PBEsol run on hydroxylated α-cristobalite SiO₂(101) (single silanols, 4.9 OH/nm²), band of the antisymmetric C-H stretch of CH3 bonded to O (6 modes per cell) at the reacting site before the step O-Hf(OMe)3* → O-HfH(OMe)2* + H2C=O (earlier: Hf(OMe)4 monomer binds at O-H and loses OMe as MeOH), 1.6 nm² cell finished: mean bond distance of the stretching bonds = 1.106 angstrom
HSE06 ΔSCF on r2SCAN+rVV10 geometries run on hydroxylated monoclinic HfO2(-111), with 2.3 terminal OH and 2.3 bridging OH per nm², C atom (bonded to 3 H and Al) of intact adsorbed AlMeCl2, coverage 0.76 per nm² (remark: not checked against measurements; a bond of the surface opens) finished: core-level C 1s binding-energy shift (relative to C bonded to 3 H and Al in gaseous AlMeCl2) = -2.59 eV